{"compound": "polar orthorhombic (Pca21) Hf₀.₅Zr₀.₅O₂ with Y on 18.8% of the cation sites and compensating vacancies on 4.69% of the O sites", "system": "stress-free, one Hf₁₃Zr₁₃Y₆O₆₁ SQS, monodomain, 1 = long axis, 3 = polarization direction with fluorite as the nonpolar reference", "method": "HSE06", "remark": "not checked against measurements; the polar phase is strongly distorted; a more distorted form of the stress-free polar phase is lower", "piezoelectric strain constant d31 [pm/V]": 0.0, "piezoelectric strain constant d32 [pm/V]": -1.6, "piezoelectric strain constant d15 [pm/V]": 1.2, "piezoelectric strain constant d24 [pm/V]": 9.2}
{"compound": "polar orthorhombic (Pca2_1) HfO₂, Mo on 12.5% of cation sites, compensating cation vacancies on 6.25% of cation sites", "system": "stress-free, one Hf₂₆Mo₄O₆₄ SQS, monodomain, 1 = long axis, 3 = polarization direction with fluorite as the nonpolar reference", "method": "r²SCAN+rVV10", "remark": "not checked against measurements; uncertain, as one strain is very soft", "piezoelectric strain constant d31 [pm/V]": -12.3, "piezoelectric strain constant d32 [pm/V]": -3.3, "piezoelectric strain constant d15 [pm/V]": -12.6, "piezoelectric strain constant d24 [pm/V]": 7.0}
{"compound": "Ti-doped polar orthorhombic ZrO₂ (Pca2₁) with Ti on 25% of cation sites", "system": "stress-free, one Zr₂₄Ti₈O₆₄ SQS, monodomain, 1 = long axis, 3 = polarization direction with fluorite as the nonpolar reference", "method": "PBEsol", "remark": "not checked against measurements; uncertain, as one strain is very soft", "piezoelectric strain constant d31 [pm/V]": -22.1, "piezoelectric strain constant d32 [pm/V]": -5.2, "piezoelectric strain constant d15 [pm/V]": -21.5, "piezoelectric strain constant d24 [pm/V]": 11.3}
{"compound": "Hf₀.₅Zr₀.₅O₂:(Ga,Ta) in the polar Pca2₁ phase, on 12.5% and 12.5% of cation sites respectively", "system": "stress-free, one Hf₁₂Zr₁₂Ga₄Ta₄O₆₄ SQS, monodomain, 1 = long axis, 3 = polarization direction with fluorite as the nonpolar reference", "method": "HSE06", "remark": "not checked against measurements; the polar phase is strongly distorted; uncertain, as one strain is very soft", "piezoelectric strain constant d31 [pm/V]": -34.8, "piezoelectric strain constant d32 [pm/V]": -1.2, "piezoelectric strain constant d15 [pm/V]": -40.4, "piezoelectric strain constant d24 [pm/V]": 4.2}
{"compound": "polar orthorhombic (space group No. 29) ZrO₂ co-substituted with Gd (12.5% of cation sites) and Ge (6.25% of cation sites) plus compensating O-site vacancies (3.12% of O sites)", "system": "stress-free, one Zr₂₆Gd₄Ge₂O₆₂ SQS, monodomain, 1 = long axis, 3 = polarization direction with fluorite as the nonpolar reference", "method": "HSE06", "remark": "not checked against measurements; the polar phase is strongly distorted", "piezoelectric strain constant d31 [pm/V]": 2.6, "piezoelectric strain constant d32 [pm/V]": -2.0, "piezoelectric strain constant d15 [pm/V]": 1.2, "piezoelectric strain constant d24 [pm/V]": 12.9}
{"compound": "Hf₀.₅Zr₀.₅O₂:(Al,Nb) in the polar Pca2₁ phase, on 12.5% and 12.5% of cation sites respectively", "system": "stress-free, one Hf₁₂Zr₁₂Al₄Nb₄O₆₄ SQS, monodomain, 1 = long axis, 3 = polarization direction with fluorite as the nonpolar reference", "method": "PBEsol", "remark": "not checked against measurements; uncertain, as one strain is very soft", "piezoelectric strain constant d31 [pm/V]": -15.0, "piezoelectric strain constant d32 [pm/V]": -1.8, "piezoelectric strain constant d15 [pm/V]": -12.3, "piezoelectric strain constant d24 [pm/V]": 5.7}
{"compound": "wurtzite AlN co-doped with Mg (33.3% of cation sites) and Ta (16.7% of cation sites)", "system": "zero stress, one Al₂₄Mg₁₆Ta₈N₄₈ special quasirandom structure (SQS), single-domain", "method": "PBEsol", "remark": "the same calculation in r2SCAN+rVV10 missed its lab check; uncertain, as one strain is very soft", "piezoelectric strain constant d31 [pm/V]": -23.3, "piezoelectric strain constant d15 [pm/V]": -2.2}
{"compound": "wurtzite ZnS with Ca on 16.7% of the cation sites", "system": "stress-free, one quasi-random Zn40Ca8S48 cell, single domain", "method": "LDA", "remark": "not checked against measurements; uncertain, as one strain is very soft", "piezoelectric strain constant d31 [pm/V]": -9.0, "piezoelectric strain constant d15 [pm/V]": -8.2}
{"compound": "polar orthorhombic (Pca21) ZrO₂ with Al on 18.8% of the cation sites and compensating vacancies on 4.69% of the O sites", "system": "stress-free, one Zr₂₆Al₆O₆₁ SQS, monodomain, 1 = long axis, 3 = polarization direction with fluorite as the nonpolar reference", "method": "HSE06", "remark": "not checked against measurements; the polar phase is strongly distorted", "piezoelectric strain constant d31 [pm/V]": -1.3, "piezoelectric strain constant d32 [pm/V]": -0.9, "piezoelectric strain constant d15 [pm/V]": 0.3, "piezoelectric strain constant d24 [pm/V]": 29.7}
{"compound": "polar orthorhombic (Pca21) ZrO2 with Si on 12.5% of the cation sites, with the dopants filling adjacent cation planes in turn, normal to the polar phase's a axis", "system": "stress-free, Zr28Si4O64 cell, single domain, axis 1 the long one and 3 along the polarization as counted from fluorite", "method": "HSE06", "remark": "not checked against measurements", "piezoelectric strain constant d31 [pm/V]": -2.0, "piezoelectric strain constant d32 [pm/V]": -2.4, "piezoelectric strain constant d15 [pm/V]": -1.7, "piezoelectric strain constant d24 [pm/V]": 11.0}
{"compound": "polar orthorhombic (space group No. 29) ZrO₂ co-substituted with La (6.25% of cation sites) and Y (6.25% of cation sites) plus compensating O-site vacancies (3.12% of O sites)", "system": "stress-free, one Zr₂₈La₂Y₂O₆₂ SQS, monodomain, 1 = long axis, 3 = polarization direction with fluorite as the nonpolar reference", "method": "r²SCAN", "remark": "not checked against measurements; the polar phase is strongly distorted", "piezoelectric strain constant d31 [pm/V]": 4.4, "piezoelectric strain constant d32 [pm/V]": -4.4, "piezoelectric strain constant d15 [pm/V]": 1.4, "piezoelectric strain constant d24 [pm/V]": 18.0}
{"compound": "polar orthorhombic (Pca21) Hf₀.₅Zr₀.₅O₂ with Sm on 12.5% of the cation sites and compensating vacancies on 3.12% of the O sites", "system": "stress-free, one Hf₁₄Zr₁₄Sm₄O₆₂ SQS, monodomain, 1 = long axis, 3 = polarization direction with fluorite as the nonpolar reference", "method": "LDA", "remark": "not checked against measurements; the polar phase is strongly distorted", "piezoelectric strain constant d31 [pm/V]": 4.6, "piezoelectric strain constant d32 [pm/V]": -3.2, "piezoelectric strain constant d15 [pm/V]": 5.3, "piezoelectric strain constant d24 [pm/V]": 19.2}
{"compound": "Sb-doped wurtzite AlN with Sb on 33.3% of cation sites", "system": "zero stress, one Al₃₂Sb₁₆N₄₈ special quasirandom structure (SQS), single-domain", "method": "HSE06", "remark": "the same calculation in r2SCAN+rVV10 missed its lab check", "piezoelectric strain constant d31 [pm/V]": -0.4, "piezoelectric strain constant d15 [pm/V]": -2.4}
{"compound": "polar orthorhombic (Pca21) Hf₀.₅Zr₀.₅O₂ with La on 12.5% of the cation sites and compensating vacancies on 3.12% of the O sites", "system": "stress-free, one Hf₁₄Zr₁₄La₄O₆₂ SQS, monodomain, 1 = long axis, 3 = polarization direction with fluorite as the nonpolar reference", "method": "r²SCAN+rVV10", "remark": "not checked against measurements", "piezoelectric strain constant d31 [pm/V]": -5.0, "piezoelectric strain constant d32 [pm/V]": -5.4, "piezoelectric strain constant d15 [pm/V]": 2.5, "piezoelectric strain constant d24 [pm/V]": 7.9}
{"compound": "wurtzite Zn0.67Mg0.33O with Sn on 2.08% of the cation sites and compensating vacancies on 2.08% of the cation sites", "system": "stress-free, one quasi-random Zn30Mg16SnO48 cell, single domain", "method": "LDA", "remark": "the same calculation in r2SCAN+rVV10 missed its lab check; uncertain, as one strain is very soft; linear only in small strains", "piezoelectric strain constant d31 [pm/V]": -32.6, "piezoelectric strain constant d15 [pm/V]": -10.4}
{"compound": "Hf₀.₅Zr₀.₅O₂:(La,P) in the polar Pca2₁ phase, on 6.25% and 6.25% of cation sites respectively", "system": "stress-free, one Hf₁₄Zr₁₄La₂P₂O₆₄ SQS, monodomain, 1 = long axis, 3 = polarization direction with fluorite as the nonpolar reference", "method": "LDA", "remark": "not checked against measurements; the polar phase is strongly distorted; a more distorted form of the stress-free polar phase is lower; uncertain, as one strain is very soft", "piezoelectric strain constant d31 [pm/V]": 11.3, "piezoelectric strain constant d32 [pm/V]": -17.1, "piezoelectric strain constant d15 [pm/V]": 11.2, "piezoelectric strain constant d24 [pm/V]": 8.8}
{"compound": "hafnium-doped wurtzite GaN (18.8% of the cation sites) with 6.25% compensating cation vacancies", "system": "zero stress, one Ga₃₆Hf₉N₄₈ special quasirandom structure (SQS), single-domain", "method": "LDA", "remark": "the same calculation in r2SCAN+rVV10 missed its lab check", "piezoelectric strain constant d31 [pm/V]": -4.1, "piezoelectric strain constant d15 [pm/V]": -4.2}
{"compound": "wurtzite Al0.75Sc0.25N with Ti on 12.5% of the cation sites and compensating vacancies on 4.17% of the cation sites", "system": "stress-free, one quasi-random Al28Sc12Ti6N48 cell, single domain", "method": "LDA", "remark": "the same calculation in r2SCAN+rVV10 missed its lab check; uncertain, as one strain is very soft", "piezoelectric strain constant d31 [pm/V]": -124.9, "piezoelectric strain constant d15 [pm/V]": -1.0}
{"compound": "polar orthorhombic (Pca21) ZrO2 with Y on 9.38% of the cation sites and V on 9.38% of the cation sites", "system": "stress-free, one quasi-random Zr26Y3V3O64 cell, single domain, axis 1 the long one and 3 along the polarization as counted from fluorite", "method": "LDA", "remark": "not checked against measurements; uncertain, as one strain is very soft", "piezoelectric strain constant d31 [pm/V]": 0.6, "piezoelectric strain constant d32 [pm/V]": -3.6, "piezoelectric strain constant d15 [pm/V]": -2.3, "piezoelectric strain constant d24 [pm/V]": 12.8}
{"compound": "La-doped ferroelectric orthorhombic HfO₂ (Pca2_1) with 12.5% of the cations substituted, the dopants clustered on neighboring sites and charge-compensating vacancies on 3.12% of the O sites", "system": "no applied stress, Hf₂₈La₄O₆₂ model cell, single-domain crystal, axis convention: 1 the longest axis, 3 parallel to P on the fluorite-referenced branch", "method": "HSE06", "remark": "not checked against measurements; the polar phase is strongly distorted; uncertain, as one strain is very soft", "piezoelectric strain constant d31 [pm/V]": -1.1, "piezoelectric strain constant d32 [pm/V]": -2.2, "piezoelectric strain constant d15 [pm/V]": 5.5, "piezoelectric strain constant d24 [pm/V]": 17.7}
{"compound": "ZrO₂:(Ba,W) in the polar Pca2₁ phase, on 6.25% and 6.25% of cation sites respectively", "system": "stress-free, one Zr₂₈Ba₂W₂O₆₄ SQS, monodomain, 1 = long axis, 3 = polarization direction with fluorite as the nonpolar reference", "method": "r²SCAN", "remark": "not checked against measurements; the polar phase is strongly distorted; uncertain, as one strain is very soft", "piezoelectric strain constant d31 [pm/V]": -24.3, "piezoelectric strain constant d32 [pm/V]": 8.0, "piezoelectric strain constant d15 [pm/V]": -12.4, "piezoelectric strain constant d24 [pm/V]": 49.6}
{"compound": "polar orthorhombic (Pca21) ZrO₂ with La on 12.5% of the cation sites and compensating vacancies on 3.12% of the O sites", "system": "stress-free, one Zr₂₈La₄O₆₂ SQS, monodomain, 1 = long axis, 3 = polarization direction with fluorite as the nonpolar reference", "method": "r²SCAN+rVV10", "remark": "not checked against measurements; the polar phase is strongly distorted", "piezoelectric strain constant d31 [pm/V]": 0.3, "piezoelectric strain constant d32 [pm/V]": -1.7, "piezoelectric strain constant d15 [pm/V]": 2.5, "piezoelectric strain constant d24 [pm/V]": 10.5}
{"compound": "polar orthorhombic (Pca21) HfO₂ with In on 18.8% of the cation sites and compensating vacancies on 4.69% of the O sites", "system": "stress-free, one Hf₂₆In₆O₆₁ SQS, monodomain, 1 = long axis, 3 = polarization direction with fluorite as the nonpolar reference", "method": "r²SCAN+rVV10", "remark": "not checked against measurements", "piezoelectric strain constant d31 [pm/V]": 0.4, "piezoelectric strain constant d32 [pm/V]": -1.0, "piezoelectric strain constant d15 [pm/V]": 2.5, "piezoelectric strain constant d24 [pm/V]": 12.6}
{"compound": "wurtzite GaN co-doped with Ca (33.3% of cation sites) and Nb (16.7% of cation sites)", "system": "zero stress, one Ga₂₄Ca₁₆Nb₈N₄₈ special quasirandom structure (SQS), single-domain", "method": "r²SCAN", "remark": "the same calculation in r2SCAN+rVV10 missed its lab check; uncertain, as one strain is very soft", "piezoelectric strain constant d31 [pm/V]": -5.4, "piezoelectric strain constant d15 [pm/V]": -4.3}